Simulation summary

ScTa6Ge (scandium tantalum germanide) [Cmcm, No. 63]
functional: DFT (r2SCAN)
density: 13.58 g/cm³
energy above competing phases: 42 meV/atom
cohesive energy: 7.17 eV/atom
states at Fermi level: 1.05 per eV per atom

Cr3C2 (chromium carbide) [Cmcm, No. 63]
functional: DFT (r2SCAN)
density: 6.54 g/cm³
cohesive energy: 5.12 eV/atom
states at Fermi level: 0.395 per eV per atom
measured: Cr3C2 (orthorhombic, Pnma): density 6.66 g/cm³ (theoretical (fully dense)), cohesive energy 5.67 eV per atom (atomization energy from thermochemical data at 298 K)

Y2TaTe5 (yttrium tantalum telluride) [P-1, No. 2]
functional: r²SCAN+rVV10
density: 6.63 g/cm³
energy above competing phases: 70 meV/atom
cohesive energy: 4.84 eV/atom
states at Fermi level: 0.26 per eV per atom

PdHf2O6 (palladium hafnium oxide) [P321, No. 150]
functional: r²SCAN+rVV10
density: 8.80 g/cm³
energy above competing phases: 57 meV/atom
cohesive energy: 6.57 eV/atom

CoGeNS2 [P21]
functional: r²SCAN+rVV10
density: 4.14 g/cm³
energy above competing phases: 140 meV/atom
cohesive energy: 4.27 eV/atom

PtSc2O5 (platinum scandium oxide) [Cc, No. 9], treated as non-magnetic
functional: DFT (r2SCAN)
density: 6.56 g/cm³
cohesive energy: 6.08 eV/atom

Ba3O2(O2) [I4/mmm]
functional: DFT (r2SCAN)
density: 5.73 g/cm³
energy above competing phases: 33 meV/atom
cohesive energy: 4.94 eV/atom

Ti2SiN4 [Fd-3m]
functional: DFT (r2SCAN)
density: 4.30 g/cm³
energy above competing phases: 162 meV/atom
cohesive energy: 6.14 eV/atom
states at Fermi level: 0.05 per eV per atom

Cd4Fe6Te13 [I-43m]
functional: DFT (r2SCAN)
density: 4.88 g/cm³
energy above competing phases: 173 meV/atom
cohesive energy: 2.78 eV/atom

As1 Cd1 La1 O1 [P4/nmm, No. 129]
functional: r²SCAN+rVV10
density: 6.95 g/cm³
energy above competing phases: -96 meV/atom
cohesive energy: 4.91 eV/atom

Fe3 Ga2 Ge1 Ir3 Ti3 [Imm2, No. 44]
functional: DFT (r2SCAN)
density: 11.35 g/cm³
energy above competing phases: 69 meV/atom
cohesive energy: 5.48 eV/atom
states at Fermi level: 0.20 per eV per atom

Ta4O5 [P42/nmc]
functional: DFT (r2SCAN)
density: 12.59 g/cm³
energy above competing phases: -22 meV/atom
cohesive energy: 7.54 eV/atom
states at Fermi level: 0.15 per eV per atom

CaGa2WTe6 (calcium gallium tungsten telluride) [P-1, No. 2]
functional: DFT (r2SCAN)
density: 5.68 g/cm³
energy above competing phases: 52 meV/atom
cohesive energy: 3.51 eV/atom
states at Fermi level: 0.05 per eV per atom

Ag1 As1 Au2 S4 [I-42m, No. 121]
functional: DFT (r2SCAN)
density: 6.55 g/cm³
energy above competing phases: 175 meV/atom
cohesive energy: 3.03 eV/atom

Cu2HfO4 (copper hafnium oxide) [P2/c, No. 13]
functional: DFT (r2SCAN)
density: 7.45 g/cm³
energy above competing phases: 176 meV/atom
cohesive energy: 5.54 eV/atom

black dioptase (CuSiO3) [R-3]
functional: DFT (r2SCAN)
density: 2.98 g/cm³
cohesive energy: 5.49 eV/atom

TiNb3Te6 (titanium niobium telluride) [P6_322, No. 182]
functional: r²SCAN+rVV10
density: 7.21 g/cm³
energy above competing phases: 4 meV/atom
cohesive energy: 4.67 eV/atom
states at Fermi level: 0.27 per eV per atom

Ti2MnNiGe2 [P21/m]
functional: r²SCAN+rVV10
density: 6.90 g/cm³
cohesive energy: 5.02 eV/atom
states at Fermi level: 0.453 per eV per atom

Al1 N1 S2 Ti1 [Pmmn, No. 59]
functional: r²SCAN+rVV10
density: 2.85 g/cm³
energy above competing phases: 185 meV/atom
cohesive energy: 5.32 eV/atom
states at Fermi level: 0.11 per eV per atom

Au5 S4 Sb1 [P4/mmm, No. 123]
functional: r²SCAN+rVV10
density: 9.70 g/cm³
energy above competing phases: 148 meV/atom
cohesive energy: 3.39 eV/atom
states at Fermi level: 0.27 per eV per atom

Bi2CoSnO6 (bismuth cobalt tin oxide) [R3, No. 146]
functional: r²SCAN+U+rVV10
density: 8.69 g/cm³
energy above competing phases: 40 meV/atom

GaAl2MoTe6 [Pnma]
functional: r²SCAN+rVV10
density: 5.76 g/cm³
energy above competing phases: 45 meV/atom
cohesive energy: 3.55 eV/atom

PtSc2O4 (platinum scandium oxide) [Immm, No. 71], treated as non-magnetic
functional: DFT (r2SCAN)
density: 6.55 g/cm³
cohesive energy: 6.34 eV/atom

BiInNbTe5 (bismuth indium niobium telluride) [P3, No. 143]
functional: r²SCAN+rVV10
density: 6.68 g/cm³
energy above competing phases: 42 meV/atom
cohesive energy: 3.44 eV/atom
states at Fermi level: 0.30 per eV per atom